Calculated properties

| Crystal | Case | Theory | Remark | d_min(Al–Ir), adsorbate Al to surface Ir [Å] | Nearest-neighbor distance from adsorbate Al to surface Al [Å] | d_min(H–Al), adsorbate H to surface Al [Å] | d_Al–C of the adsorbed species [Å] | d_C–H of the adsorbed species [Å] | d_Al–H of the adsorbed species [Å] |
|---|---|---|---|---|---|---|---|---|---|
| AlH(CH3) adsorbed on Al/Ir-terminated IrAl(110) precovered with 3.9 Al per nm² | 1.02 nm² cell | rev-vdW-DF2 | an adsorbed state may be short-lived | 2.58 | 2.62 | 1.83 | 1.98 | 1.10 | 1.73 |